Simulation summary

* Zr4RhGa [P4/mcc]: PET-OMat-S (machine-learned potential) lowest optical phonon at the zone centre (negative if imaginary) 73.39 cm⁻¹
* ordered Mg0.25Cd0.25Hg0.5Te [P3m1]: PET-OMat-S (machine-learned potential) lowest optical phonon at the zone centre (negative if imaginary) 18.96 cm⁻¹
* Ti4RuCo4Ni [P4/mmm]: PET-OMat-S (machine-learned potential) lowest optical phonon at the zone centre (negative if imaginary) 65.64 cm⁻¹
* HfZr2Pt4As4 [Pm]: SevenNet-l3i5 (machine-learned potential) lowest optical phonon at the zone centre (negative if imaginary) 42.49 cm⁻¹
* ordered CdSe0.5Te0.5 [P-4m2], under uniaxial strain of +3% in the [100] direction, other dimensions fixed: r2SCAN lowest optical phonon at the zone centre (negative if imaginary) 39.98 cm⁻¹
* FeCo2Pt [P4/mmm]: PBEsol lowest optical phonon at the zone centre (negative if imaginary) 133.3 cm⁻¹
* 2H-InAs: PBEsol lowest optical phonon at the zone centre (negative if imaginary) 36.73 cm⁻¹
* RuPd2Au6 [Immm]: PET-OMat-S (machine-learned potential) lowest optical phonon at the zone centre (negative if imaginary) 68.05 cm⁻¹